DFT results

formula  space group  case  theory  result
In2PI  No. 187  -  rev-vdW-DF2  cell parameter a 4.213 Å; unit-cell parameter c 19.85 Å; calculated density 4.218 g/cm^3; mean nearest-neighbor separation 2.819 Å; minimum distance from I to its nearest neighbors 3.138 Å; maximum first-shell I–neighbour separation r_max 3.138 Å
Sc5Al2N7  No. 12  (001)-plane biaxial strain: -1%  DFT-PBEsol  cell parameter a 10.10 Å; b 3.048 Å; unit-cell parameter c 9.385 Å; calculated density 4.357 g/cm^3; mean nearest-neighbor separation 2.127 Å; minimum distance from N to its nearest neighbors 2.087 Å